Simulation summary

r2SCAN+rVV10 predicts that C10H16Cl5Cu3N4Se2 (C2/c) has a minimum hydrogen–carbon bond distance d$_{min}$ of 1.07 Å, a minimum nitrogen–carbon bond distance d$_{min}$ of 1.35 Å, a minimum carbon–selenium bond distance d$_{min}$ of 1.88 Å and a minimum copper–chlorine bond distance d$_{min}$ of 2.13 Å.
r²SCAN gives C3 Co3 Mn4 Y2 (C2/c, monoclinic) a C 2p orbital occupancy per atom of 3.3 and an E$_{F}$-referenced center of mass of the occupied C 2p partial DOS of -4.28 eV.